DFT results

TaBiSn<sub>2</sub>O<sub>6</sub> (#25)
functional: rVV10
CBM effective mass: 0.59 m_e

AlNa<sub>3</sub>P<sub>2</sub> (#15), (001) biaxial strain, ε = -1.5%
functional: GLLB-SC
CBM effective mass: 0.56 m_e

Pb<sub>6</sub>SSe<sub>5</sub> (#8)
functional: vdW-DF-cx+U
CBM effective mass: 0.24 m_e

ZnSnO<sub>2</sub> (#99), pressure: 1.5 GPa
functional: rVV10
CBM effective mass: 0.51 m_e

HfSi2O6 (C222), -2.4% biaxial strain in the (100) plane, other dimensions held
functional: DFT (PBE)
CBM effective mass: 0.56 m_e

Ti<sub>2</sub>ZrHfO<sub>8</sub> (#21), (100) biaxial strain, ε<sub>∥</sub> = +2%, ε<sub>⊥</sub> = 0
functional: GLLB-SC
remark: doubtful
CBM effective mass: 1.17 m_e

ordered Sn<sub>0.5</sub>Si<sub>0.5</sub>O<sub>2</sub> (#7), +2% uniaxial strain parallel to [010]
functional: DFT (PBEsol)
CBM effective mass: 0.59 m_e

ordered Zn<sub>0.5</sub>Hg<sub>0.5</sub>S (#156)
functional: DFT (LDA)
CBM effective mass: 0.07 m_e

Al<sub>3</sub>Ga<sub>3</sub>P<sub>5</sub>As (#25), -1% uniaxial strain parallel to [100]
functional: DFT (PBE)
remark: doubtful
CBM effective mass: 0.19 m_e

Ge<sub>2</sub>ZrTiO<sub>6</sub> (#160)
functional: DFT (PBE)
CBM effective mass: 1.49 m_e

Na<sub>3</sub>OI (#221)
functional: PBE+D3
CBM effective mass: 0.27 m_e

Hf2Zr3O10 (R-3m)
functional: DFT (r2SCAN)
CBM effective mass: 1.14 m_e